First-principles data

| Formula | System | Theory | Remark | Quadrupole coupling C_Q of ¹⁷O [MHz] | Field-gradient asymmetry η |
|---|---|---|---|---|---|
| low-density a-InGaZnO4 model with ρ = 5.24 g·cm⁻³ | O atom (bonded to 1 In and 2 Zn; 3.70 Å from the defect) at an O vacancy (charge 0; the missing O was bonded to 1 In and 3 Zn; nearest metals Zn at 1.8 Å, In at 1.9 Å, Zn at 2.3 Å and Zn at 2.7 Å) | r2SCAN | such values missed their lab check; a learned potential made the glass; the sign means little, as η is near 1 | 4.38 | 0.91 |